At the r2SCAN level, the neutral phosphorus vacancy (VP) (next to 4 In) in In4GaP2Sb3 (P1) (30-atom cell) shows a mean outward shift of the defect site's first shell of neighbours of -0.194 Å and a largest shift of a host atom of 1.045 Å.

According to LAK, Hg3STe2 (I-4m2) (remark: doubtful: it includes the strain energy of another functional's geometry) has a formation energy of 0.00 eV per atom.

According to r2SCAN, BaZn2Al (R3m) has a lattice constant a of 4.362 Å, a lattice constant c of 18.38 Å, a density of 4.852 g/cm³, a mean distance to the nearest neighbour of 2.808 Å and a shortest distance between two atoms of 2.540 Å.

At the PET-MAD-S 1.6+D3(BJ) (machine-learned potential) level, Fr3YLu2S6 (C2/m) shows a formation energy of -2.10 eV per atom.

According to PBEsol, ScZnVO4 (Imma) has a density of states within about 0.4 eV of the Fermi level of 0.346 states/eV per atom, a spin polarisation near the Fermi level of 92.94 % and a largest spin moment on one atom of 1.526 μB.

At the WC level, V2ZnN (P63/mmc) shows a density of states within about 0.4 eV of the Fermi level of 0.664 states/eV per atom.

According to GFN1-xTB (tight binding), P substituting for Ge (site 2 of 2) in GeSi3 (P31m) (5.56% P) has a calculated widest gap near the Fermi level of 0.297 eV and a calculated gap between filled and empty levels of 0.000 eV.

At the r2SCAN level, Ni3CuAl2 (P4/mmm) shows a lattice constant a of 2.892 Å, a lattice constant c of 8.195 Å, a density of 7.112 g/cm³, a mean distance to the nearest neighbour of 2.446 Å and a shortest distance between two atoms of 2.433 Å.

At the r2SCAN level, Cd substituting for Ga (site 2 of 2) in Ga2AlB2As5 (R3m) (1 in 6) (remark: doubtful) shows a net spin moment of the cell of 0.157 μB and a largest spin moment on one atom of 0.027 μB.

At the PBEsol level, Fe5Co3Pd2 (P4/mmm) shows a net magnetic moment of 2.00 μB per atom.

According to PET-OMAD-S (machine-learned potential), BaPtAuBi2 (P21/m) has a volume of 26.6 Å³ per atom.

According to HISS, the (001) surface plane of Ca2SiO4 (C2/c) (8.9 Å film) has a calculated smallest direct gap of 6.294 eV.

At the optPBE-vdW level, a (001) film of CoPt (about 7 Å thick, with Pd for the outermost Pt) shows a density of states within about 0.2 eV of the Fermi level of 1.073 states/eV per atom, a spin polarisation near the Fermi level of -63.28 % and a largest spin moment on one atom of 1.839 μB.

According to HSE06, indium on the copper site (InCu) in chalcopyrite-type CuPN2 (1 in 8) (remark: doubtful: it includes the strain energy of another functional's geometry) has a substitution energy of 4.05 eV.

At the PBEsol level, the (10-10) surface plane of Y3PS2 (P-3m1) (13.5 Å film) shows a work function of 3.38 eV.

At the HSE06 level, the (110) surface plane of Sn3Se4 (C2/m) (3.8 Å film) shows a calculated band gap of 0.99 eV.